{"compound": "HfVMoC2", "space_group": "R3m, no. 160", "method": "PBE", "formation enthalpy [eV per atom]": -0.5}
{"compound": "Al2PSb", "space_group": "R3m, no. 160", "system": "uniaxial strain ε = -2% along [0001]", "method": "PBE", "mh* (harmonic average over directions) [m₀]": 0.226, "strain energy Es [meV per atom]": 3.657, "uniaxial stress σ (positive in tension) [GPa]": -2.315}
{"compound": "AuBiTe4", "space_group": "P2/m, no. 10", "method": "r2SCAN+rVV10", "DOS near EF (about ±0.2 eV) [states/eV per atom]": 0.330}
{"compound": "MgZnAl4O8", "space_group": "F-43m", "system": "-3% uniaxial strain along [001]", "method": "MACE-MPA-0 (machine-learned potential)", "cell volume per atom [Å^3/atom]": 10}